We ran DFT (r2SCAN) on Ni substituting for Cu in RhPtCuAl [No. 216] (1 out of 8) and found that its a-axis lattice constant is 5.968 Å, its ⟨d_NN⟩ (dopant site, 8-fold coordination) is 2.565 Å and its change in average atomic volume is -0.052 %.
We ran DFT (PBEsol) on the (0001) surface of Cr3Fe [R-3m] (6.4 Å film) and found that its vacuum work function is 4.4 eV.